Computed values

crystal & space group & system & theory & remark & calculated band gap [eV] \\
\hline
V2Cu & Fmmm & (001)-plane biaxial strain: +0.8% & WC & - & 0.00 \\
ZrNi2Si2 & I4/mmm & (001)-plane biaxial strain: +2% & r²SCAN & - & 0.00 \\
Pd5Ag4 & I4/m & - & WC & - & 0.00 \\
Co2RhAl4 & R-3m & - & HSE & - & 0.00 \\
dicalcium aluminate (Ca2Al2O5) & Immm & in the unit cell of Sr2Al2O5 & mTASK & - & 5.03 \\
Sr4CaZn & P4/mmm & -1.2% biaxial strain in the (001) plane & GGA-PBEsol & - & 0.00 \\
ZnHg2S2Se & C2 & - & r²SCAN0 & doubtful: it relaxed to a cell whose proportions differ from the given one's by over 8% & 2.95 \\
SmCoSi & P4/nmm & at 6 GPa & PBEsol+SOC & - & 0.00 \\
Fe9Al2Ga & C2/m & Immm site ordering & HSE & - & 0.00 \\
MnPd3Ni4 & Immm & - & BEEF-vdW & - & 0.00 \\
CrB3 & R-3m & - & PBEsol+DMFT & - & 0.00 \\
SiGe5O12 & Cm & at 4.5 GPa & GGA-PBEsol & - & 3.50 \\